Computed values

compound  case  functional  remark  ¹⁷O quadrupolar coupling constant C_Q [MHz]  asymmetry η_Q of the quadrupole coupling tensor
amorphous InGaZnO4  O atom (bonded to 1 In and 3 Ga; 3.16 Å from the defect) at an O vacancy (charge 0; the missing O was bonded to 2 In, 1 Ga and 1 Zn; nearest metals In at 1.8 Å, Zn at 1.9 Å, Ga at 2.2 Å, In at 2.7 Å and Zn at 3.2 Å)  r²SCAN  such values missed their lab check; a learned potential made the glass  -2.88  0.82